{"formula": "Sn₂Si₂S₂Te₃Se₃", "case": "atomically thin sheet", "xc": "r2SCAN", "remark": "doubtful: it includes the strain energy of another functional's geometry", "ΔHf [eV atom⁻¹]": -0.22}